Computed values

bare Cu(100), ordered monolayer of the thiol C12H10S (R-SH → RS* + ½ H2, R = biphenyl-4-yl) by rev-vdW-DF2 (remark: this kind of calculation missed its lab check; without the metal adatoms that real thiolates bind) -> packing density with the lowest energy per molecule (out of 3.94, 4.51 and 5.26) 3.94 molecules/nm²
clean monoclinic HfO$_{2}$(-111), ordered monolayer of the sulfonic acid C4H10O3S (R-SO3H → RSO3* + H*, R = butyl, H* on a surface anion) by optB88-vdW on rev-vdW-DF2 geometries (remark: this kind of calculation missed its lab check) -> packing density with the lowest energy per molecule (out of 2.29 and 4.58) 2.29 molecules/nm²